CsAgCl2 (P4/nmm)
functional: HSE06 under pressure (with r2SCAN+rVV10's cells and pressures)
change in the lowest direct HSE06 energy gap per unit volumetric strain: -2.16 eV

Ba4NI4Cl (I222, #23)
functional: HSE06 under pressure (with r2SCAN+rVV10's cells and pressures)
change in the lowest direct HSE06 energy gap per unit volumetric strain: 3.66 eV

KAsO2 (Ibam, #72)
functional: HSE06 under pressure (with r2SCAN's cells and pressures)
change in the lowest direct HSE06 energy gap per unit volumetric strain: 2.21 eV

Cs4MgCdSe4 (I222)
functional: HSE06 under pressure (with r2SCAN+rVV10's cells and pressures)
change in the lowest direct HSE06 energy gap per unit volumetric strain: -3.75 eV

K3AcO3 (Pm-3m)
functional: HSE06 under pressure (with r2SCAN's cells and pressures)
change in the lowest direct HSE06 energy gap per unit volumetric strain: 1.05 eV

Rb4Tl4ZnO5 (I-4)
functional: HSE06 under pressure (with r2SCAN+rVV10's cells and pressures)
change in the lowest direct HSE06 energy gap per unit volumetric strain: 3.23 eV

Cs4CaCdSe4 (I222)
functional: HSE06 under pressure (with r2SCAN+rVV10's cells and pressures)
change in the lowest direct HSE06 energy gap per unit volumetric strain: -3.49 eV

thallium lead iodide (Tl6PbI10) (P-31c, #163)
functional: HSE06 under pressure (with r2SCAN+rVV10's cells and pressures)
change in the lowest direct HSE06 energy gap per unit volumetric strain: 3.51 eV

lithium lutetium oxide (Li3LuO3) (Pm-3m, #221)
functional: HSE06 under pressure (with r2SCAN's cells and pressures)
change in the lowest direct HSE06 energy gap per unit volumetric strain: 0.50 eV

antifluorite Rb2Te (Fm-3m)
functional: HSE06 under pressure (with r2SCAN+rVV10's cells and pressures)
change in the lowest direct HSE06 energy gap per unit volumetric strain: -2.96 eV

CsNa2Pb2Cl7 (I4/mmm)
functional: HSE06 under pressure (with PBEsol's cells and pressures)
change in the lowest direct HSE06 energy gap per unit volumetric strain: 2.27 eV

Sr3CaSiI4 (C2/m, #12)
functional: HSE06 under pressure (with r2SCAN+rVV10's cells and pressures)
change in the lowest direct HSE06 energy gap per unit volumetric strain: 3.50 eV

K2BaSnSe4 (I-42m)
functional: HSE06 under pressure (with r2SCAN's cells and pressures)
change in the lowest direct HSE06 energy gap per unit volumetric strain: -0.81 eV

cesium silver bromide (CsAgBr2) (Cmcm, #63)
functional: HSE06 under pressure (with r2SCAN+rVV10's cells and pressures)
change in the lowest direct HSE06 energy gap per unit volumetric strain: -1.46 eV

cesium magnesium scandium selenide (CsMgScSe3) (Cmcm, #63)
functional: HSE06 under pressure (with r2SCAN+rVV10's cells and pressures)
change in the lowest direct HSE06 energy gap per unit volumetric strain: 1.00 eV

rubidium tin iodide (Rb6SnI10) (P-31c, #163)
functional: HSE06 under pressure (with r2SCAN+rVV10's cells and pressures)
change in the lowest direct HSE06 energy gap per unit volumetric strain: 2.21 eV